DFT results

Calculations on ScPdAg in P63/mmc with DFT (r2SCAN) yield a ρ of 8.114 g/cm3, an average distance from each atom to its closest neighbor of 2.733 Å, a unit-cell edge length a of 4.703 Å, a unit-cell edge length c of 5.539 Å and an average distance from the Ag site to its 12 nearest neighbors of 3.002 Å.
With DFT-PBEsol, we obtain for BaSrIr4Ge4 in Cmmm a ρ of 11.00 g/cm3, an average distance from each atom to its closest neighbor of 2.625 Å, a unit-cell edge length a of 5.916 Å, a length of lattice vector b of 11.07 Å, a unit-cell edge length c of 5.920 Å and an average distance from the Ba site to its 16 nearest neighbors of 3.393 Å.
Calculations on Ag3TaSe2Te2 in Cmm2 with DFT (r2SCAN) yield a ρ of 6.016 g/cm3, an average distance from each atom to its closest neighbor of 2.587 Å, a unit-cell edge length a of 8.689 Å, a length of lattice vector b of 9.225 Å, a unit-cell edge length c of 6.321 Å and an average distance from the Ag site to its 6 nearest neighbors of 2.853 Å.
Calculations on Sn2PbSi in I-42d with DFT (r2SCAN) yield a ρ of 6.083 g/cm3, an average distance from each atom to its closest neighbor of 2.694 Å, a unit-cell edge length a of 6.393 Å, a unit-cell edge length c of 12.63 Å and an average distance between Pb and its 4 nearest neighbours of 2.904 Å.
With DFT (r2SCAN), we obtain for Pt2AlGaGe2 in P-4m2 a ρ of 9.974 g/cm3, an average distance from each atom to its closest neighbor of 2.568 Å, an average distance between Ga and its 4 nearest neighbours of 2.599 Å and an average distance between Al and its 4 nearest neighbours of 2.553 Å.
With DFT (r2SCAN), we obtain for tetragonal AgHI₂ in No. 140 a ρ of 5.728 g/cm3, an average distance from each atom to its closest neighbor of 2.259 Å, a unit-cell edge length a of 7.560 Å, a unit-cell edge length c of 7.359 Å and an average distance from the Ag site to its 8 nearest neighbors of 3.335 Å.
With DFT (r2SCAN), we obtain for rhombohedral HfLa₂MgO₆ in No. 148 a ρ of 7.326 g/cm3, an average distance from each atom to its closest neighbor of 2.131 Å, a unit-cell edge length a of 5.732 Å, a unit-cell edge length c of 13.78 Å and an average distance from the Hf site to its 6 nearest neighbors of 2.069 Å.
Calculations on cubic IrGe₂ in No. 225 with DFT (r2SCAN) yield a ρ of 10.81 g/cm3, an average distance from each atom to its closest neighbor of 2.563 Å, a unit-cell edge length a of 5.919 Å and an average distance from the Ge site to its 4 nearest neighbors of 2.563 Å.
Calculations on orthorhombic SnAu₂Cu₂Sc in No. 44 with DFT (r2SCAN) yield a ρ of 11.04 g/cm3, an average distance from each atom to its closest neighbor of 2.668 Å, a unit-cell edge length a of 5.155 Å, a length of lattice vector b of 5.703 Å, a unit-cell edge length c of 7.003 Å and an average distance between Cu and its 6 nearest neighbours of 2.592 Å.
Calculations on VRh3 in Pm-3m (+1.2% uniaxial strain along [001]) with DFT (r2SCAN) yield a ρ of 11.06 g/cm3, an average distance from each atom to its closest neighbor of 2.659 Å, a minimum first-shell distance around V of 2.659 Å, a longest center-to-vertex distance in the V coordination polyhedron of 2.680 Å and a ⟨ε⊥⟩ of -0.358 %.
With DFT (r2SCAN), we obtain for orthorhombic Pb₂SbAsO₄I₂ in No. 38 a ρ of 7.121 g/cm3, an average distance from each atom to its closest neighbor of 2.378 Å, a unit-cell edge length a of 5.439 Å, a length of lattice vector b of 5.769 Å, a unit-cell edge length c of 13.81 Å and an average distance between Sb and its 4 nearest neighbours of 2.110 Å.
Calculations on hexagonal TeS in No. 186 with DFT-PBEsol yield a ρ of 3.444 g/cm3, an average distance from each atom to its closest neighbor of 2.612 Å, a unit-cell edge length a of 4.386 Å and a minimum distance from Te to any other atom of 2.612 Å.
Calculations on tetragonal Ti₂YN₃ in No. 139 with DFT (r2SCAN) yield a ρ of 5.561 g/cm3, an average distance from each atom to its closest neighbor of 2.085 Å, a unit-cell edge length a of 3.191 Å, a unit-cell edge length c of 13.30 Å and an average distance from the Ti site to its 6 nearest neighbors of 2.221 Å.
With hybrid DFT (HSE06), we obtain for monoclinic PbHgK₂O₄ in No. 10 a ρ of 7.200 g/cm3, an average distance from each atom to its closest neighbor of 2.341 Å, a unit-cell edge length a of 6.109 Å, a length of lattice vector b of 3.407 Å, a unit-cell edge length c of 6.475 Å and a conventional unit-cell parameter β of 109.8 deg.
With DFT (r2SCAN), we obtain for trigonal ZnNiBaCl₆ in No. 149 a ρ of 3.362 g/cm3, an average distance from each atom to its closest neighbor of 2.490 Å, a unit-cell edge length a of 6.364 Å, a unit-cell edge length c of 6.675 Å and an average distance from the Cl site to its 2 nearest neighbors of 2.435 Å.
With hybrid DFT (HSE06), we obtain for Cs2SrMnI4Br2 in I4/mmm a ρ of 4.142 g/cm3, an average distance from each atom to its closest neighbor of 3.107 Å, a unit-cell edge length a of 8.755 Å, a unit-cell edge length c of 11.25 Å, an average distance between Br and its 2 nearest neighbours of 2.813 Å and an average distance between I and its 2 nearest neighbours of 3.095 Å.
Calculations on Ag3Pd5Ni2 in Pm with DFT-PBEsol yield a ρ of 11.22 g/cm3, an average distance from each atom to its closest neighbor of 2.646 Å, a unit-cell edge length a of 4.769 Å, a length of lattice vector b of 2.733 Å, a unit-cell edge length c of 11.17 Å and a conventional unit-cell parameter β of 98.52 deg.
With DFT (r2SCAN), we obtain for cubic RuTaLiGe in No. 216 a ρ of 10.67 g/cm3, an average distance from each atom to its closest neighbor of 2.634 Å, a unit-cell edge length a of 6.083 Å and an average distance from the Ge site to its 8 nearest neighbors of 2.634 Å.
Calculations on C14 VBe₂ with DFT (r2SCAN) yield a ρ of 3.965 g/cm3, an average distance from each atom to its closest neighbor of 2.265 Å, a unit-cell edge length a of 4.356 Å, a unit-cell edge length c of 7.030 Å and an average distance from the V site to its 16 nearest neighbors of 2.569 Å. Experiment gives it a density of 3.8 g/cm³ and a = 4.4, c = 7.14 Å (C14).
Calculations on tetragonal ordered Hf₀.₅Zr₀.₅O₂ in No. 115 (1/1 superlattice) with DFT (r2SCAN) yield a ρ of 8.249 g/cm3, an average distance from each atom to its closest neighbor of 2.067 Å, a unit-cell edge length a of 3.589 Å, a unit-cell edge length c of 5.215 Å, an average distance between Zr and its 4 nearest neighbours of 2.070 Å and an average distance between Hf and its 4 nearest neighbours of 2.063 Å.
With hybrid DFT (HSE06), we obtain for orthorhombic Ca₂BaO₃ in No. 71 a ρ of 4.351 g/cm3, an average distance from each atom to its closest neighbor of 2.382 Å, a unit-cell edge length a of 3.646 Å, a length of lattice vector b of 4.653 Å, a unit-cell edge length c of 11.95 Å and an average distance from the Ca site to its 5 nearest neighbors of 2.305 Å.
With hybrid DFT (HSE06), we obtain for orthorhombic Sc₂Ga₂BN₅ in No. 44 a ρ of 4.582 g/cm3, an average distance from each atom to its closest neighbor of 1.907 Å, a unit-cell edge length a of 3.120 Å, a length of lattice vector b of 3.134 Å, a unit-cell edge length c of 22.99 Å and an average distance from the Sc site to its 4 nearest neighbors of 2.049 Å.
With DFT (r2SCAN), we obtain for rhombohedral Mo₄Hf in No. 166 a ρ of 11.32 g/cm3, an average distance from each atom to its closest neighbor of 2.720 Å, a unit-cell edge length a of 4.525 Å, a unit-cell edge length c of 13.96 Å and an average distance from the Hf site to its 8 nearest neighbors of 2.813 Å.
With DFT (r2SCAN), we obtain for ScAgAl in Amm2 a ρ of 5.294 g/cm3, an average distance from each atom to its closest neighbor of 2.753 Å, a unit-cell edge length a of 3.205 Å, a length of lattice vector b of 4.510 Å, a unit-cell edge length c of 7.805 Å and an average distance from the Al site to its 10 nearest neighbors of 2.935 Å.